Simulation summary

BeCd<sub>3</sub>Te<sub>4</sub> in I-42m; r2SCAN+rVV10; computed E<sub>gap</sub> 1.68 eV
Bi<sub>6</sub>TiO<sub>16</sub>P<sub>2</sub> in C2; DD-RSH-CAM with spin-orbit coupling; computed E<sub>gap</sub> 4.72 eV
Cd<sub>2</sub>PCl<sub>2</sub> in P2<sub>1</sub>/c; HSE; computed E<sub>gap</sub> 2.35 eV
ZnHgTeS in R3m; HSE06 with spin-orbit coupling; computed E<sub>gap</sub> 0.36 eV